1. zinc-blende GaSb [F-43m], at 1 GPa: HSE06 calculated Eg^dir 0.839 eV; vs experimental value: GaSb (zincblende, F-43m) at ambient pressure: band gap 0.73 eV (300 K)
2. SrCaHf₂N₄ [No. 99], +1.6% biaxial strain parallel to (001): HSE06 calculated Eg^dir 2.570 eV
3. Sb₂GeO₅ [No. 36]: optB88-vdW calculated Eg^dir 2.441 eV
4. Hf₂SnPtS₈ [No. 156]: HSEsol calculated Eg^dir 2.197 eV
5. Y₂Ag₂Se₃S [No. 8], at 2 GPa: r²SCAN0 calculated Eg^dir 3.563 eV
6. HgAl₂SeTe₃ [No. 1]: HSE06 calculated Eg^dir 1.968 eV
7. TeICl [No. 1]: DD-RSH-CAM calculated Eg^dir 1.791 eV
8. ordered Sr₀.₇₅Ca₀.₂₅Br₂ [No. 139], ε_[001] = +1.5%, uniaxial: HSE06 calculated Eg^dir 5.217 eV, strain energy Es 1.345 meV atom⁻¹, uniaxial tensile stress (negative in compression) 0.859 GPa
9. HgZn3S4 [P-43m]: HLE17 calculated Eg^dir 2.264 eV
10. CuAuIn₂S₄ [No. 82]: HSE06 calculated Eg^dir 0.815 eV
11. In₂Ga₂AlAs₅ [No. 119], +0.8% biaxial strain parallel to (001): vdW-DF3-opt1 (remark: doubtful: the gap is so narrow that the bands may be crossed or inverted) calculated Eg^dir 0.041 eV
12. Ga₅P₂As₂Sb [No. 160], at 1.5 GPa: LAK calculated Eg^dir 0.507 eV
13. CsRbAu₂O₄ [No. 38]: DD-r²SCANH calculated Eg^dir 5.387 eV
14. MgLa₂SiO₆ [No. 87]: mBEEF calculated Eg^dir 4.450 eV
15. MgCu₂GeTeSe₃ [No. 8]: PBEsol (remark: doubtful: the gap is so narrow that the bands may be crossed or inverted) calculated Eg^dir 0.060 eV
16. SnGe₂SiO₈ [No. 65]: HISS+SOC calculated Eg^dir 5.133 eV
17. Pb3Bi2Te6 [R-3m]: DD-r²SCANH+SOC (remark: doubtful: the gap is so narrow that the bands may be crossed or inverted) calculated Eg^dir 0.025 eV
18. BaTiNb₂O₈ [No. 164], ε_[112̄0] = +1.5%, uniaxial: rev-vdW-DF2 calculated Eg^dir 2.835 eV
19. Hg₃CdS₂Se₂ [No. 35], keeping the Hg₃ZnS₂Se₂ lattice: B1WC (remark: doubtful: the gap is so narrow that the bands may be crossed or inverted) calculated Eg^dir 0.124 eV
20. HgInAlTe₄ [No. 82]: optB88-vdW calculated Eg^dir 0.772 eV
21. VF₅ [No. 85]: GW (G₀W₀@PBEsol) calculated Eg^dir 7.652 eV
22. MgAgBr₃ [No. 148]: PBEsol+D3(BJ) calculated Eg^dir 2.675 eV
23. Li2Ga2S3Se [C2], +2.25% shear strain between [001] and [010]: vdW-DF3-opt1 calculated Eg^dir 2.655 eV
24. Li₂HgTe₂ [No. 139]: HSE06 calculated Eg^dir 1.219 eV, median photon energy hν for optical transitions 5.212 eV